Computed values

| formula | space group | system | method | remark | result |
|---|---|---|---|---|---|
| ZrPtS₂Se₂ | - | two-dimensional crystal, +1.5% biaxial strain in its plane | PET-OMat-S (machine-learned potential) | without LO-TO splitting | highest optical phonon frequency at Γ 349 cm^-1 |
| AlSc₅GaN₇ | Cm, monoclinic | - | PET-OMat-S+D3(BJ) (machine-learned potential) | - | formation enthalpy -1.70 eV atom⁻¹ |
| W2GeSiO8 | C2/m | - | DFT-PBE | - | electronic density of states near the Fermi level (within about 0.4 eV) 0.292 states/eV per atom |
| FeTaSe4 | P-6m2 | - | rev-vdW-DF2 | - | magnetization M 0.25 μ_B/atom |
| InAl₅N₅Sb | P3m1, trigonal | - | DFT (LDA) | doubtful: it includes the strain energy of another functional's geometry | formation enthalpy -1.09 eV atom⁻¹ |
| ordered Hg₀.₇₅Cd₀.₂₅ | P6₃/mmc, hexagonal | - | DFT-PBEsol | - | calculated E_gap 0.00 eV |
| Sc₄CdPb | P6̄m2, hexagonal | +3% uniaxial strain along [1-100], other dimensions held | DFT-PBEsol | - | electronic density of states near the Fermi level (within about 0.2 eV) 1.369 states/eV per atom; strain energy per atom 6.438 meV/atom; stress along the uniaxial loading direction (positive for tension) 3.220 GPa |
| ordered W₀.₅Mo₀.₅O₃ | Amm2, orthorhombic | at 3 GPa | HSE06@PBE | - | calculated minimum vertical band gap 2.983 eV |
| AuGaCl₄ | C2/m, monoclinic | at 0.5 GPa | PBE+D3(BJ) | - | longest Cl bond length in the first coordination shell 2.434 Å; volume strain εV -3.016 % |
| MnFe₂Ni₉ | P4/mmm, tetragonal | +2.25% biaxial strain in the (001) plane | MACE-MPA-0 (machine-learned potential) | - | cell volume per atom 11.5 Å^3/atom |
| Cu2MnBr6 | - | sheet, +3% biaxial strain in its plane | DFT-PBE | - | average nearest-neighbour interatomic distance 2.380 Å; vertical distance between the top and bottom atoms 2.962 Å; shortest Br nearest-neighbour distance 2.362 Å; longest Br bond length in the first coordination shell 2.524 Å |
| SiGeP₂O | P2₁, monoclinic | - | DFT-r2SCAN | - | mh* (harmonic average over directions) 0.761 m_0 |
| RuCoNiSi₆ | Imm2, orthorhombic | - | PET-OMat-S (machine-learned potential) | - | cell volume per atom 13.8 Å^3/atom |
| CoAg2Cu | R3m | -1% uniaxial strain along [0001] | PET-OMat-S (machine-learned potential) | - | cell volume per atom 14.7 Å^3/atom |
| RbCsGeF₆ | P3m1, trigonal | - | DFT-PBE | - | formation enthalpy -2.78 eV atom⁻¹ |
| ordered InP₀.₂As₀.₈ | I4̄, tetragonal | -2% biaxial strain in the (001) plane | DFT-PBEsol | without LO-TO splitting | highest optical phonon frequency at Γ 313 cm^-1 |